[ωB97M-V//ωB97X-D3(BJ)] gas-phase ion-pair formation e⁻ + c-C5F10 → C5F9⁺ (SMILES F[C]1C(F)(F)C(F)(F)C(F)(F)C1(F)F) + F⁻ + e⁻, parent molecule: decafluorocyclopentane (remark: not checked against measurements): thermodynamic threshold (T = 0 K) = 11.47 eV
[DFT-r2SCAN] amorphous InZnO_x (In/Zn = 1/3), O atom (neighbours Zn at 1.99 Å (which has 4 O), Zn at 2.01 Å (4 O), Zn at 2.03 Å (3 O), Zn at 2.04 Å (4 O); 3.33 Å from the defect) at an O vacancy holding two H (charge 0; as two H on metals; the missing O was bonded to 2 In and 2 Zn; nearest metals Zn at 1.9 Å, Zn at 2.3 Å, In at 2.4 Å, In at 2.6 Å and Zn at 2.7 Å) (remark: such values missed their lab check; a learned potential made the glass; includes a lasting rearrangement of the glass): C_Q(¹⁷O) = 4.02 MHz, EFG asymmetry parameter η = 0.55
[PBEsol on r2SCAN+rVV10 geometries] free-standing (0001) film of 4 cation layers cut from hexagonal (P-3m1) La2O3, indexed on a 3.9 × 3.9 × 6.1 Å cell, bare (remark: not checked against measurements): surface energy σ (mean of both faces) = 0.79 J/m^2, energy relative to the bulk hexagonal (P-3m1) phase = 331.0 meV per cation, magnitude of the vacuum-level offset between the two faces = 0.00 eV
[ωB97M-V/SMD//B3LYP-D4 with no outer waters] binding of the HS⁻ anion to [Zn(H2O)6]²⁺ yielding [Zn(HS)(H2O)4]⁺ + 2 H2O in water, ligand, in any protonation state: sulfide (remark: this method missed its lab check; the method's mean absolute error on like measurements is 8.1 log units): log₁₀ K_bind (25 °C) = 12.9, standard reaction free energy ΔG° at 25 °C = -73.7 kJ mol⁻¹
[rev-vdW-DF2] SiH3SiH2SiH2* → SiH3SiH2* + SiH2* on Si-terminated RhSi(011) (MnP-type, b < a < c) (remark: not checked against measurements; an adsorbate has partly split): reaction energy with each species adsorbed separately = -0.65 eV
[detailed balance with unit sticking on optB88-vdW//rev-vdW-DF2] CH3CHCH2/Mo(110) (remark: the same calculation in rev-vdW-DF2 missed its lab check on binding energies): log10 k_des (s⁻¹) at 200 °C = 0.3, log10 k_des (s⁻¹) at 300 °C = 3.4, log10 k_des (s⁻¹) at 400 °C = 5.5
[rev-vdW-DF2] β-Si3N4(0001) with 6.0 NH2 and 6.0 NH per nm², band of the N-H stretch of weakly hydrogen-bonded NH bonded to two Si (one mode per cell) at the reacting site after the step N-H* + MoF6 → N-MoF5* + HF, 1.5 nm² cell (remark: such values missed their lab check in r2SCAN+rVV10; the product may have lower forms): vibrational frequency in the harmonic approximation = 3353 cm⁻¹
[rev-vdW-DF2] WCl6/CoSi2(111), clean surface, Si-Co-Si trilayer termination, coverage 0.91 per nm², reacted: split into WCl5 (on Co and Si) and Cl (on Si), 1 W-Cl bond opened (remark: not checked against measurements; other products may be lower): E_ads for reactive adsorption from the gas phase (negative if exothermic) = -2.53 eV
[r2SCAN+rVV10//rev-vdW-DF2] CH2F2/Ir(211) (remark: the same calculation in rev-vdW-DF2 missed its lab check): E_ads (negative if bound) = -0.41 eV, ΔE_form with HF, CH4 and H2 gases as the energy reference = 1.41 eV
[a collision-limit estimate on CCSD(T)//PBE0-D3(BJ)] gas-phase reaction BiBr → Bi + Br (remark: not checked against measurements; spin-orbit coupling is treated only roughly): maximum possible log10 k∞ at 200 °C, k∞ in s⁻¹ = -11.7, maximum possible log10 k∞ at 300 °C, k∞ in s⁻¹ = -7.1, maximum possible log10 k∞ at 400 °C, k∞ in s⁻¹ = -3.9
[DFT-r2SCAN] a-InGaZnO4 (cooling rate 3 K/ps), O atom (bonded to 2 In and 1 Ga; 2.57 Å from the defect) at interstitial H (charge +1; as a hydroxyl; nearest metals Zn at 2.4 Å, In at 2.6 Å, In at 2.7 Å, Zn at 2.9 Å and Zn at 3.0 Å) (remark: such values missed their lab check; a learned potential made the glass): C_Q(¹⁷O) = 5.73 MHz, EFG asymmetry parameter η = 0.15
[ωB97M-V//ωB97X-D3(BJ)] dissociative electron ionisation of an isolated TeBr molecule (products: Te, Br⁺, 2 e⁻) (remark: not checked against measurements): thermodynamic threshold (T = 0 K) = 13.85 eV
[optB88-vdW//rev-vdW-DF2] reaction Ta(Cp)* + H* → Ta* + CpH* on Si-terminated TaSi2(10-12) (remark: the same calculation in rev-vdW-DF2 missed its lab check; the saddle is only one stage's, and another may be higher; DFT didn't follow the whole path): barrier height from the separately adsorbed reactants = 3.92 eV
[ωB97M-V/SMD//B3LYP-D4] third transition state in the aqueous oxidation of the Si-Si bond of Si(SiH3)2F-SiH3 (a cluster model of silicon) by HO2⁻, 3 further explicit waters, etchant at 1 mol/L, multistep oxidation; at this point: Si-O forms and Si-O breaks: Si–Si(leaving group) Wiberg bond index = 0.93, intrinsic atomic orbital partial charge on the central silicon atom = 0.52 e, charge of the departing Si atom in the intrinsic atomic orbital basis = 0.50 e, WBI(Si–O, forming) = 0.08
[DD-PBE0 on HSE06 geometries] diamond cubic Si (Fd-3m), interstitial Y, charge +2, spin 1/2, about C3v symmetry, nucleus: Si with 4 Si at 2.33 to 2.54 Å and 1 Y at 2.87 Å, 2.87 Å from the atom with the most spin, mean of 3 alike: Voronoi spin population of the atom = 0.072 electrons
[r2SCAN+rVV10] SiH2Me2 adsorbed on hydroxylated α-Al2O3(0001), with 15.3 bridging OH per nm², coverage 0.73 per nm², intact (remark: not checked against measurements): adsorption energy E_ads (negative = exothermic) = -0.41 eV
[LAK + Landauer transport] FCC Ag(111)–HCP Ru(0001) contact, listed from the bottom up, matched at 12:13 surface cells, strained by up to 1.6%, each crystal's close-packed rows turned from the last one's by 16° (remark: the same calculation in r2SCAN missed its lab check; an idealized interface): specific resistance (resistance × area) = 1.90 fΩ m², mean electron reflectance for upward incidence from the lower Ag = 58.3 %, mean probability of electron backscattering into the upper Ru for incidence from that side = 78.5 %, areal Landauer conductance = 0.3603 ×10¹⁵ S/m²
[DFT-HSE06] zircon (ZrSiO4), Y_Zr center, in its lowest form at each charge (remark: not checked against measurements): relaxation volume ΔV_rel of the +1 charge state, Fermi energy at the valence band edge = 10.2 Å3, relaxation volume in charge state +1 with the Fermi level at the conduction band minimum = 14.6 Å3
[rev-vdW-DF2] splitting of chemisorbed CH3CH2CH2CH3 into adsorbed CH3CH2CH2CH2 and a hydrogen adatom on Al-terminated Al3Ti(110): length of the breaking C-H bond in the transition state = 1.65 angstrom, abs(ν_imag) at the TS, rigid slab = 1201 cm⁻¹, transition-state net Bader charge of the adsorbate = -0.97 e, zero-point energy correction to the forward activation energy = -0.18 eV
[DD-PBE0] one added water molecule (whole or as two hydroxyls) in amorphous In-Ga-Zn oxide (In:Ga:Zn = 5:1:6), at a site beside a void where it rests at charge 0 as two hydroxyls, with O bonded to Zn at 1.99 Å, In at 2.30 Å, In at 2.47 Å, and O bonded to Zn at 2.01 Å, Zn at 2.03 Å, In at 2.16 Å, Fermi level at the conduction band minimum, against water vapour (remark: a learned potential made the glass; not checked against measurements, and a related check on crystals missed; without dispersion; one site in one model): defect formation energy, q = 0 = -1.10 eV
[r2SCAN+rVV10] single Ir atom on freestanding 1H-WSe2 monolayer with two adjacent Se column vacancies (four Se atoms missing) (remark: this method missed its lab check): E_bind at the most favourable binding site, free-atom reference, positive when bound = 6.62 eV, most favorable site energy measured from bulk iridium = 0.97 eV, ΔE_min (ref. adatom on pristine sheet) = -4.07 eV
[rev-vdW-DF2] surface reaction Ti(NH2)F2_ads → TiF2_ads + NH2_ads at the N/Ti-terminated (100) surface of TiN (remark: this method missed its lab check): E_a from the adsorbed reactant = 1.28 eV
[DLPNO-CCSD(T)/CBS//B3LYP-D4 plus ωB97M-V/SMD solvation] aqueous Ge(OH)3-H + H2O reaction (Ge-H cleavage), 3 further explicit waters, in pure water, associative path (remark: this method missed its lab check; ωB97M-V's barriers for Ge and SiGe are far above those from measured etch rates): largest free energy barrier at 25 °C measured from the reactants or any preceding minimum = 160.9 kJ mol⁻¹, log10 of the pseudo-first-order Eyring rate constant per bond in s⁻¹ at 25 °C in pure water = -15.4
[PBEsol (partly with r2SCAN force constants) + T-matrix and Boltzmann transport] B4 zinc oxide, Hf_Zn center, charge +2, no free-carrier scattering, 1e20 defects/cm³, averaged over directions (remark: the same calculation in r2SCAN missed its lab check on dopants that give free carriers; the defect's scattering is probably a little low; the change in the bonds probably reaches beyond the atoms calculated): phonon thermal conductivity at 200 K = 33.8 W m⁻¹ K⁻¹, phonon thermal conductivity at 400 K = 19.4 W m⁻¹ K⁻¹, phonon thermal conductivity at 600 K = 13.3 W m⁻¹ K⁻¹